Compound  System  Method  Remark  Molecular adsorption energy (negative if bound) [eV]
clean Pt(111)  tricarbonyl(cycloheptatriene)molybdenum adsorbed, supercell area of 1.07 nm²  optB88-vdW//r2SCAN+rVV10  not checked against measurements; a lower, reacted state exists; crowded by its periodic images; its electronic state is in doubt; the adsorbed molecule has a nearly broken bond  -3.45